DFT results

* Al2CS (R3m, rhombohedral), (11-20) face, 13.8 Å film: DFT-PBE theoretical direct band gap 0.882 eV
* Heusler Ni2MgSn, (110) face, 12.9 Å film: DFT-PBEsol surface energy 1.2 J/m^2
* InGaAsSb (R3m, rhombohedral), (11-20) face, 6.6 Å film: DFT-PBE electron affinity (EA) 4.4 eV
* yttrium vanadium sulfide YVS6 (Pm, monoclinic): PET-OMat-S (machine-learned potential) (remark: doubtful: it includes the strain energy of another functional's geometry) ΔH_f -0.8 eV/atom
* Si7Ge (R3, rhombohedral), Ga_Ge center, 1 in 4: GFN1-xTB (tight binding) N(E) within ~0.4 eV of E_F 0.271 states/eV per atom
* cesium superoxide (CsO2) (I4/mmm, tetragonal), under -2% of biaxial strain in the (001) plane: AM05 N(E) within ~0.4 eV of E_F 1.431 states/eV per atom
* B2 CoFe (Pm-3m, cubic), B_Co center, 1 in 16: DFT-PBEsol spin polarisation in the vicinity of the Fermi level -54.79 %, total magnetization of the cell 67.23 μB, largest atomic spin magnetic moment 2.664 μB
* ZrSnO4 (I41/amd), (001) surface, 3.4 Å film: DFT-PBE electron affinity (EA) 5.5 eV
* gallium aluminum antimonide Ga3AlSb4 (P3m1, trigonal), (11-20) face, 4.3 Å film: DFT-PBEsol electron affinity (EA) 3.9 eV
* zinc cadmium sulfide ZnCdS2 (P-4m2, tetragonal): PET-OMat-S+D3(BJ) (machine-learned potential) ZnS–CdS mixing energy (F-43m endmembers as reference) 16.35 meV atom⁻¹
* silver thallium telluride AgTlTe (Pnma, orthorhombic), (010) face, 9.7 Å film: MACE-MPA-0 (machine-learned potential) surface energy 0.2 J/m^2
* gallium(III) phosphide (GaP) (R-3m, rhombohedral), (11-20) face, 3.9 Å film: DFT-PBE electron affinity (EA) 4.3 eV [expt.: GaP (cubic, F-43m): electron affinity = 4 eV]
* gamma-TiCu (P4/nmm, tetragonal), (101) face, 16.6 Å film: DFT-PBEsol work function φ 4.4 eV
* W4S5Te3 (P3m1, trigonal), Mo_W center (site 4 of 4), 1 in 12: PET-OMat-S+D3(BJ) (machine-learned potential) energy of substitution -0.2 eV
* HfO2 (P42/nmc), (100) surface, 9.0 Å film: DFT-r2SCAN electron affinity (EA) 1.7 eV [expt.: HfO2 (phase not stated): electron affinity = 2.7 eV]
* CaCdAsBr (P-6m2, hexagonal), (11-20) face, 9.6 Å film: DFT-PBEsol electron affinity (EA) 3.0 eV
* TaWS4 (P-6m2), P substituting for S (next to 3 Ta), 1 in 16: rev-vdW-DF2 unit cell dimension a 3.249 angstrom, length of lattice vector c 12.29 angstrom, average of the 3 shortest interatomic distances from the doping site 2.461 angstrom, relative change in mean atomic volume 0.060 %
* MoSSe (P-3m1, trigonal), two-dimensional (2D) nanosheet, 3 layers: r2SCAN+rVV10 (remark: doubtful) IP 5.5 eV
* Sn2SeS3, Va_S^× center in a sheet, 36-atom cell: DFT-PBE (remark: doubtful) IP 5.7 eV
* Na4Cl3Br (Immm), under -0.75% of biaxial strain in the (100) plane: DFT-HSE06 theoretical widest gap in the density of states around E_F 6.055 eV, theoretical E_gap (HOMO-LUMO) 6.055 eV
* IrPtSi2, (100) film, about 7 Å thick (on the ordered crystal's own axes), with Ni for the outermost Ir: DFT-HSE06 theoretical E_gap 0.0 eV
* LiNH2O3 (P2_1/c, monoclinic), two-dimensional (2D) nanosheet, 2 layers: HSE06@PBE theoretical direct band gap 4.496 eV
* intermetallic NaBi, (110) slab, about 14 Å thick ({100} on the underlying cubic axes), with Cd for the outermost Na: DFT-PBEsol (remark: doubtful) N(E) within ~0.2 eV of E_F 0.469 states/eV per atom
* lead tin sulfide PbSnS2 (Amm2, orthorhombic): DFT-r2SCAN unit cell dimension a 4.168 angstrom, unit-cell parameter b 4.131 angstrom, length of lattice vector c 11.86 angstrom